Simulation summary

r2SCAN run on In5AlP4As2 in Pm, Ge substituting for P (Ge_P) (site 3 of 4), 1 in 16 (remark: doubtful) finished: ΔE_sub = 1.7 eV